We ran DFT-r2SCAN on NiCuO3 (space group No. 148) and found that its bulk modulus is 218 GPa. When InZn3Cu3 (space group No. 129) is calculated with DFT-r2SCAN, the energy of formation is -0.1 eV per atom. We ran DFT-HSE06 on IrNdPbLiO6 (space group No. 4) (remark: 4f levels left out) and found that its theoretical least direct gap is 1.40 eV. When TlCdAs (space group No. 166) is calculated with DFT-r2SCAN, the energy of formation is -0.1 eV per atom. We ran DFT-r2SCAN on Rh3Fe2Si (space group No. 123) and found that its energy of formation is -0.4 eV per atom. We ran DFT-r2SCAN on cadmium thioindate (space group No. 227) and found that its energy given off on taking up O2 is 3.85 eV per molecule and its mass that the first step takes up as O2 is 40.8 %. We ran r²SCAN+rVV10 on CrAlCoBSe6 (space group No. 12) and found that its energy of formation is -0.5 eV per atom. When the (10-1) surface of Pd2CuF6 (space group No. 14) is calculated with r²SCAN+rVV10 (remark: perhaps lowered by a distortion), the surface energy is 1.1 J/m². When the (100) surface of BiBaCs (space group No. 62) is calculated with r²SCAN+rVV10, the ionization potential is 2.2 eV. We ran r²SCAN+rVV10 on SnAlInO4 (space group No. 11) and found that its energy of formation is -2.2 eV per atom. When the (011) surface of CaSrSi (space group No. 62) is calculated with DFT-r2SCAN, the surface energy is 0.5 J/m². When Os9Re9B2 (space group No. 25) is calculated with DFT-r2SCAN, the density is 20.90 g/cm³, the energy above competing phases is 31 meV/atom, the cohesive energy is 7.68 eV/atom and the states at Fermi level is 0.49 per eV per atom. We ran DFT-r2SCAN on Ir24Ho8B5 (space group No. 166) and found that its density is 17.86 g/cm³, its energy above competing phases is 38 meV/atom and its states at Fermi level is 0.39 per eV per atom. We ran DFT-r2SCAN on AlFe2Mn2B4 (space group No. 71) and found that its net moment is 0.0 μB per atom. When AlInBeSiN4 (space group No. 7) is calculated with DFT-HSE06, the net moment is 0.0 μB per atom. We ran r²SCAN+U on ScCoNiF7 (space group No. 14) and found that its density is 4.42 g/cm³ and its energy above competing phases is 16 meV/atom.